DFT results

We ran DFT-HSE06 on a pair made of a gallium dopant on a magnesium site and a gallium dopant on a magnesium site in rock salt magnesia (charge +1, spin 1/2, about C2v symmetry, nucleus: O with 2 Ga at 2.03 to 2.27 Å and 4 Mg at 2.05 to 2.21 Å, 2.27 Å from the atom with the most spin, mean of 2 alike) (remark: this charge is never the stable one) and found that its ¹⁷O principal hyperfine coupling constant (smallest in magnitude) is -132 MHz, its principal component of A(¹⁷O) with the second-largest magnitude is -132 MHz, its largest-magnitude principal value of the ¹⁷O hyperfine tensor is -164 MHz and its core-polarisation term of the isotropic ¹⁷O HFCC is 5.96 MHz.
We ran DFT-HSE06 on a pair made of a lithium dopant on a zinc site and a lithium dopant on a zinc site in wurtzite zinc(II) oxide (charge -1, spin 1/2, about C1 symmetry, nucleus: O with 4 Zn at 1.95 to 1.99 Å, 3.06 Å from the atom with the most spin) and found that its ¹⁷O principal hyperfine coupling constant (smallest in magnitude) is 1.49 MHz, its principal component of A(¹⁷O) with the second-largest magnitude is 1.60 MHz, its largest-magnitude principal value of the ¹⁷O hyperfine tensor is -11.0 MHz and its core-polarisation term of the isotropic ¹⁷O HFCC is 3.39 MHz.
We ran DFT-HSE06 on a pair made of a barium dopant on a hafnium site and a tungsten dopant on a hafnium site in monoclinic hafnia (charge -2, spin 1, about C1 symmetry, nucleus: O with 1 W at 1.97 Å, 1 Hf at 2.01 Å and 1 Ba at 2.56 Å, 1.97 Å from the atom with the most spin) and found that its ¹⁷O principal hyperfine coupling constant (smallest in magnitude) is 1.88 MHz, its principal component of A(¹⁷O) with the second-largest magnitude is -4.72 MHz, its largest-magnitude principal value of the ¹⁷O hyperfine tensor is 5.76 MHz and its core-polarisation term of the isotropic ¹⁷O HFCC is 1.77 MHz.
When a pair made of a hafnium dopant on a zirconium site and an yttrium dopant on a zirconium site in monoclinic zirconium dioxide (charge +1, spin 1, about C1 symmetry, nucleus: O with 2 Zr at 2.18 to 2.20 Å and 1 Y at 2.37 Å, with the most spin) is calculated with DFT-HSE06, the ¹⁷O principal hyperfine coupling constant (smallest in magnitude) is 39.1 MHz, the principal component of A(¹⁷O) with the second-largest magnitude is 39.9 MHz, the largest-magnitude principal value of the ¹⁷O hyperfine tensor is -144 MHz and the core-polarisation term of the isotropic ¹⁷O HFCC is 51.9 MHz.
When Mg on Al's site in theta-Al2O3 (C2/m) (charge +1, spin 1, on the Al site with 6 O at a mean 1.93 Å, about Cs symmetry, nucleus: O with 3 Al at 1.77 to 1.90 Å, 3.06 Å from the atom with the most spin) is calculated with DFT-HSE06, the ¹⁷O principal hyperfine coupling constant (smallest in magnitude) is -0.30 MHz, the principal component of A(¹⁷O) with the second-largest magnitude is 0.94 MHz, the largest-magnitude principal value of the ¹⁷O hyperfine tensor is -7.51 MHz and the core-polarisation term of the isotropic ¹⁷O HFCC is 2.45 MHz.
When a pair made of an aluminum dopant on a hafnium site and a nitrogen dopant on an oxygen site in ordered Hf0.5Zr0.5O2 (Pc) (polar orthorhombic phase, Hf and Zr in alternate (001) planes, charge -1, spin 1/2, on the O site with 2 Hf and 1 Zr at a mean 2.11 Å, about C1 symmetry, nucleus: O with 2 Zr at 2.04 to 2.14 Å and 1 Hf at 2.13 Å, 2.89 Å from the atom with the most spin) is calculated with DFT-HSE06 (remark: this charge is never the stable one), the ¹⁷O principal hyperfine coupling constant (smallest in magnitude) is -4.44 MHz, the principal component of A(¹⁷O) with the second-largest magnitude is -4.53 MHz, the largest-magnitude principal value of the ¹⁷O hyperfine tensor is -14.3 MHz and the core-polarisation term of the isotropic ¹⁷O HFCC is 2.45 MHz.
We ran DFT-HSE06 on a pair made of an aluminum dopant on a lanthanum site and a zirconium dopant on a lanthanum site in hexagonal lanthana (P-3m1) (charge 0, spin 1/2, about Cs symmetry, nucleus: O with 1 Zr at 2.05 Å and 3 La at 2.40 to 2.46 Å, 2.05 Å from the atom with the most spin, mean of 2 alike) (remark: this charge is never the stable one) and found that its ¹⁷O principal hyperfine coupling constant (smallest in magnitude) is 1.73 MHz, its principal component of A(¹⁷O) with the second-largest magnitude is 2.01 MHz, its largest-magnitude principal value of the ¹⁷O hyperfine tensor is -11.3 MHz and its core-polarisation term of the isotropic ¹⁷O HFCC is 2.50 MHz.
When a pair made of a tin dopant on a gallium site and the oxygen self-interstitial in monoclinic gallium(III) oxide (charge 0, spin 1/2, on the Ga site with 6 O at a mean 2.00 Å, about C1 symmetry, nucleus: O with 2 Ga at 1.86 to 1.91 Å, 1 Sn at 2.05 Å and 1 O at 2.11 Å, 2.11 Å from the atom with the most spin) is calculated with DFT-HSE06 (remark: this charge is never the stable one), the ¹⁷O principal hyperfine coupling constant (smallest in magnitude) is -5.01 MHz, the principal component of A(¹⁷O) with the second-largest magnitude is -5.32 MHz, the largest-magnitude principal value of the ¹⁷O hyperfine tensor is -121 MHz and the core-polarisation term of the isotropic ¹⁷O HFCC is 32.6 MHz.
When an iron dopant on a hafnium site in hafnon (hafnium orthosilicate) (charge 0, spin 3, about C1 symmetry, nucleus: O with 1 Si at 1.63 Å, 1 Fe at 2.11 Å and 1 Hf at 2.26 Å, 2.11 Å from the atom with the most spin) is calculated with DFT-HSE06 (remark: the ground state is unsure), the ¹⁷O principal hyperfine coupling constant (smallest in magnitude) is -9.62 MHz, the principal component of A(¹⁷O) with the second-largest magnitude is -11.5 MHz, the largest-magnitude principal value of the ¹⁷O hyperfine tensor is -15.3 MHz and the core-polarisation term of the isotropic ¹⁷O HFCC is 1.69 MHz.
We ran DFT-HSE06 on Hf on Si's site next to S on O's site in α-quartz SiO2 (P3221) (charge +3, spin 1/2, about C1 symmetry, nucleus: O with 2 Si at 1.62 to 1.63 Å, 2.78 Å from the atom with the most spin) and found that its ¹⁷O principal hyperfine coupling constant (smallest in magnitude) is -12.6 MHz, its principal component of A(¹⁷O) with the second-largest magnitude is -12.7 MHz, its largest-magnitude principal value of the ¹⁷O hyperfine tensor is -30.0 MHz and its core-polarisation term of the isotropic ¹⁷O HFCC is 4.30 MHz.
We ran DFT-HSE06 on a pair made of the germanium vacancy and the oxygen vacancy in alpha-quartz germania (P3_121) (charge +1, spin 1/2, about C1 symmetry, nucleus: O with 1 O at 1.45 Å and 1 Ge at 1.81 Å, part of the defect, 2.82 Å from the atom with the most spin) and found that its ¹⁷O principal hyperfine coupling constant (smallest in magnitude) is -4.80 MHz, its principal component of A(¹⁷O) with the second-largest magnitude is -4.89 MHz, its largest-magnitude principal value of the ¹⁷O hyperfine tensor is -13.5 MHz and its core-polarisation term of the isotropic ¹⁷O HFCC is 2.14 MHz.